At the r2SCAN+rVV10 level, the Br_{S} defect in Ge₄SeS₃ [No. 2] (chemically ordered alloy, 2i site, 3 Ge neighbors, mean bond length 2.44 Å) shows a r_min(Br–Ge), charge state q = +1 of 2.68 Å, an off-centre displacement of the Br atom at charge +1 of 0.03 Å, a r_min(Br–Ge), charge state q = -1 of 2.68 Å and an off-centre displacement of the Br atom at charge -1 of 0.33 Å.
According to HSE06, the F_{O}–Va_{Hf} pair in zircon-type HfSiO₄ (charge 0, spin 1/2, about C1 symmetry, nucleus: Hf with 8 O at 2.11 to 2.27 Å, 4.59 Å from the atom with the most spin) (remark: this charge is never the stable one) has a local spin population from Voronoi analysis of -0.001 electrons and a d-projected spin magnetization within the atom's PAW sphere of -0.001 electrons.